SevenNet-0 (machine-learned potential) run on HfZrTiTe3Se3 (Cm) (remark: doubtful: it includes the strain energy of another functional's geometry) finished: mixing energy relative to HfZrTiTe6 and HfZrTiSe6 in the Cm structure = -11.26 meV per atom